Computed values

Crystal  System  Method  Remark  Energy cost of forcing the molecule through the layer, with respect to the gas [eV]
N2O* on Ru(0001) bearing 3.1 pre-adsorbed N,N′-dimethylacetamidinate (Me-amd) ligands per nm²  1.59 nm² cell, Me-amd: N,N'-dimethylacetamidinate  optB88-vdW//rev-vdW-DF2  a rough estimate, and no saddle  0.26
H2/Rh(211) with 2.2 acac nm⁻² preadsorbed  1.78 nm² cell, acac: acetylacetonate  r²SCAN+rVV10//rev-vdW-DF2  the slab's lower magnetic state isn't used; a rough estimate, and no saddle  0.10
TaF5 adsorbed on the C2H5-precovered Al-terminated Al3Ta(110) surface (5.0 C2H5/nm²)  A = 1.4 nm²  r²SCAN+rVV10//rev-vdW-DF2  a rough estimate, and no saddle; the path's top lies elsewhere  0.35
Si2H6 adsorbed on the Mo(321) surface precovered with 10.8 × 10^14 F atoms/cm²  A = 1.11 nm²  RPBE//rev-vdW-DF2  a rough estimate, and no saddle; the path's top lies elsewhere  1.93
Ti(N(CH3)2)2Cl2 adsorbed on Al-terminated Al3Ti(110) precovered with 2.9 CH3CH(CH2)CH3 per nm²  A = 1.4 nm²  rev-vdW-DF2  the search may have missed a lower arrangement of the layer; a rough estimate, and no saddle; the path's top lies elsewhere  0.27